r2SCAN+rVV10 predicts that CsPtO2 (#63) has a Vzz(Cs) of 5.48 ×10²¹ V/m², a Cs quadrupolar asymmetry parameter ηQ of 0.82, a magnitude of the Cs quadrupole coupling constant of 0.455 MHz, a highest pure quadrupole resonance frequency of cesium of 0.090 MHz, a Vzz(O) of 4.57 ×10²¹ V/m² and an O quadrupolar asymmetry parameter ηQ of 0.27.

r²SCAN predicts that La2Rh3AgAs4 (#115) has a Vzz(La) of -1.42 ×10²¹ V/m², a La quadrupolar asymmetry parameter ηQ of 0.84, a magnitude of the La quadrupole coupling constant of 7.09 MHz, a highest pure quadrupole resonance frequency of lanthanum of 1.40 MHz, a Vzz(Ag) of 0.90 ×10²¹ V/m² and an Ag quadrupolar asymmetry parameter ηQ of 0.00.

r2SCAN+rVV10 gives Cs3K2AgBi2 (#166) a Vzz(Bi) of 22.6 ×10²¹ V/m², a Bi quadrupolar asymmetry parameter ηQ of 0.00, a magnitude of the Bi quadrupole coupling constant of 230 MHz and a highest pure quadrupole resonance frequency of bismuth of 38.4 MHz.

r²SCAN gives NaLaSiS4 (P21) a Vzz(Na) of 0.40 ×10²¹ V/m², a Na quadrupolar asymmetry parameter ηQ of 0.22, a magnitude of the Na quadrupole coupling constant of 1.01 MHz, a highest pure quadrupole resonance frequency of sodium of 0.512 MHz, a Vzz(La) of -6.90 ×10²¹ V/m² and a La quadrupolar asymmetry parameter ηQ of 0.68.

r2SCAN+U predicts that monoclinic Sr2FeWO6 has a Vzz(W) of 6.04 ×10²¹ V/m² and a W quadrupolar asymmetry parameter ηQ of 0.39.

r²SCAN gives U6Co12Ge4C (#229) a Vzz(Co) of -3.65 ×10²¹ V/m², a Co quadrupolar asymmetry parameter ηQ of 0.84, a magnitude of the Co quadrupole coupling constant of 37.0 MHz, a highest pure quadrupole resonance frequency of cobalt of 7.34 MHz, a Vzz(Ge) of -1.40 ×10²¹ V/m² and a Ge quadrupolar asymmetry parameter ηQ of 0.00.

r²SCAN gives Y3Mg3PdPtCu (#174) a Vzz(Y) of 4.18 ×10²¹ V/m², an Y quadrupolar asymmetry parameter ηQ of 0.47, a Vzz(Mg) of -0.39 ×10²¹ V/m², a Mg quadrupolar asymmetry parameter ηQ of 0.12, a magnitude of the Mg quadrupole coupling constant of 1.87 MHz and a highest pure quadrupole resonance frequency of magnesium of 0.559 MHz.

r²SCAN gives AgSnTeO6 (#15) a Vzz(Ag) of -12.1 ×10²¹ V/m², an Ag quadrupolar asymmetry parameter ηQ of 0.32, a Vzz(Sn) of 10.2 ×10²¹ V/m², a Sn quadrupolar asymmetry parameter ηQ of 0.85, a Vzz(Te) of 7.25 ×10²¹ V/m² and a Te quadrupolar asymmetry parameter ηQ of 0.19.

r²SCAN predicts that Sc6NbIn5 (#65) has a Vzz(Nb) of 3.48 ×10²¹ V/m², a Nb quadrupolar asymmetry parameter ηQ of 0.57, a magnitude of the Nb quadrupole coupling constant of 26.9 MHz and a highest pure quadrupole resonance frequency of niobium of 4.36 MHz.

r²SCAN predicts that CrV3Se6 (P-1) has a Vzz(Cr) of -1.31 ×10²¹ V/m², a Cr quadrupolar asymmetry parameter ηQ of 0.60, a magnitude of the Cr quadrupole coupling constant of 4.76 MHz and a highest pure quadrupole resonance frequency of chromium of 2.52 MHz.

r²SCAN predicts that YSc (#62) has a Vzz(Y) of -0.88 ×10²¹ V/m², an Y quadrupolar asymmetry parameter ηQ of 0.08, a Vzz(Sc) of -0.05 ×10²¹ V/m², a Sc quadrupolar asymmetry parameter ηQ of 0.65, a magnitude of the Sc quadrupole coupling constant of 0.277 MHz and a highest pure quadrupole resonance frequency of scandium of 0.057 MHz.

r2SCAN+U+rVV10 predicts that CoPdBr4 (#15) has a Vzz(Co) of 8.26 ×10²¹ V/m², a Co quadrupolar asymmetry parameter ηQ of 0.17, a magnitude of the Co quadrupole coupling constant of 83.9 MHz and a highest pure quadrupole resonance frequency of cobalt of 17.9 MHz.

r²SCAN predicts that Sr2NiZn7 (P-4m2) has a Vzz(Sr) of -0.24 ×10²¹ V/m², a Sr quadrupolar asymmetry parameter ηQ of 0.86, a magnitude of the Sr quadrupole coupling constant of 1.77 MHz, a highest pure quadrupole resonance frequency of strontium of 0.277 MHz, a Vzz(Ni) of 0.39 ×10²¹ V/m² and a Ni quadrupolar asymmetry parameter ηQ of 0.00.

r2SCAN+rVV10 gives C16H13BrFN3O2S (#2) a Vzz(S) of 5.53 ×10²¹ V/m², a S quadrupolar asymmetry parameter ηQ of 0.35, a magnitude of the S quadrupole coupling constant of 9.28 MHz, a highest pure quadrupole resonance frequency of sulfur of 4.73 MHz, a Vzz(Br) of 72.8 ×10²¹ V/m² and a Br quadrupolar asymmetry parameter ηQ of 0.06.

r²SCAN gives SrAgAl3 (#63) a Vzz(Sr) of 2.58 ×10²¹ V/m², a Sr quadrupolar asymmetry parameter ηQ of 0.06, a magnitude of the Sr quadrupole coupling constant of 19.0 MHz, a highest pure quadrupole resonance frequency of strontium of 3.17 MHz, a Vzz(Ag) of 5.12 ×10²¹ V/m² and an Ag quadrupolar asymmetry parameter ηQ of 0.09.

r²SCAN predicts that CsH3As4O12 (#1) has a Vzz(Cs) of -2.83 ×10²¹ V/m², a Cs quadrupolar asymmetry parameter ηQ of 0.66, a magnitude of the Cs quadrupole coupling constant of 0.235 MHz and a highest pure quadrupole resonance frequency of cesium of 0.048 MHz.